* triclinic C10H16Ag2I4N4 in P-1, triclinic: r2SCAN+rVV10 distance between the nearest carbon and hydrogen atoms 1.08 Å, distance between the nearest carbon and nitrogen atoms 1.33 Å, distance between the nearest hydrogen and iodine atoms 2.73 Å, distance between the nearest silver and iodine atoms 2.86 Å
* MgTi2O4 in Imma: r2SCAN+U ΔEf -3.07 eV atom⁻¹
* YMn6In6 in Imm2: r2SCAN V/N 19.6 Å³/atom
* orthorhombic CaPtIn in Pnma, orthorhombic: r2SCAN CIE 1976 lightness 75, CIELAB red-green coordinate a* 4, b* (CIELAB color) -1, CIELAB chroma C* 4
* monoclinic Rb2MgUTe4 in P2/m, monoclinic: r2SCAN+rVV10 plasma energy 1.13 eV, vF,rms 2.56 ×10⁵ m/s, ρ0λ product 126 ×10⁻¹⁶ Ω m², min. plasma freq. 0.14 eV, maximum Drude plasma frequency 1.88 eV, electrical resistivity times electron mean free path (ρ·λ) for transport along the best axis 53.5 ×10⁻¹⁶ Ω m²
* monoclinic NaV2O4 in C2/c, monoclinic: r2SCAN+U ΔEf -2.40 eV atom⁻¹
* monoclinic NiScF5 in C2/c, monoclinic: r2SCAN+U distance between the nearest nickel and fluorine atoms 1.96 Å, distance between the nearest scandium and fluorine atoms 1.96 Å
* hexagonal TbCo6Ge6 in P6/mmm, hexagonal: r2SCAN Tb 5d projected DOS at the Fermi level (states/eV per Tb atom) 0.17, Co 3d projected DOS at the Fermi level (states/eV per Co atom) 0.36, Ge 4s projected DOS at the Fermi level (states/eV per Ge atom) 0.009, Ge 4p projected DOS at the Fermi level (states/eV per Ge atom) 0.095